Task: estimate the r2SCAN on r2SCAN+rVV10 geometries result for 2H-MoTe2 (P63/mmc) with S on 6.25% of the Te sites (1.6×10²¹ cm⁻³) (bulk layered crystal, periodic array of neutral dopants, at the undoped r2SCAN+rVV10 lattice, no spin-orbit coupling) (remark: not checked against measurements).
Answer: energy of the conduction valley at K relative to the band edge (undoped host) 0.139 eV, depth of the valence valley at K below the valence band edge (undoped host) 0.071 eV and change on doping in the depth of the valence valley at K below the valence band edge 0.099 eV

Task: estimate the HSE06 on r2SCAN+rVV10 geometries result for 2H-MoS2 (P63/mmc) with a substitutional Os_Mo density of 7.7×10²⁰ cm⁻³ (4.17% of the Mo sublattice) (bulk layered crystal, periodic array of neutral dopants, at the undoped r2SCAN+rVV10 lattice, site symmetry mm2, no spin-orbit coupling) (remark: not checked against measurements).
Answer: energy of the conduction valley at K relative to the band edge (undoped host) 0.001 eV and change on doping in the energy of the conduction valley at K relative to the band edge -0.038 eV

Q: What does r2SCAN on r2SCAN+rVV10 geometries give for 2H-MoTe2 (P63/mmc) doped on the Te site to Br/(Br + Te) = 6.25% (1.6×10²¹ cm⁻³) (bulk layered crystal, periodic array of neutral dopants, at the undoped r2SCAN+rVV10 lattice, site symmetry m, no spin-orbit coupling) (remark: not checked against measurements; another form is close in energy, and other methods may prefer it; its carriers are neither clearly free nor bound)?
A: The energy of the conduction valley at K relative to the band edge (undoped host) is 0.139 eV, the depth of the valence valley at K below the valence band edge (undoped host) is 0.071 eV and the change on doping in the depth of the valence valley at K below the valence band edge is -0.054 eV.

Q: What does LAK on r2SCAN+rVV10 geometries give for 2H-MoTe2 (P63/mmc) with a substitutional Hf_Mo density of 5.4×10²⁰ cm⁻³ (4.17% of the Mo sublattice) (bulk layered crystal, periodic array of neutral dopants, at the undoped r2SCAN+rVV10 lattice, site symmetry mm2, no spin-orbit coupling) (remark: not checked against measurements; another form is close in energy, and other methods may prefer it)?
A: The energy of the conduction valley at K relative to the band edge (undoped host) is 0.172 eV, the change on doping in the energy of the conduction valley at K relative to the band edge is 0.011 eV, the depth of the valence valley at K below the valence band edge (undoped host) is 0.025 eV and the change on doping in the depth of the valence valley at K below the valence band edge is -0.041 eV.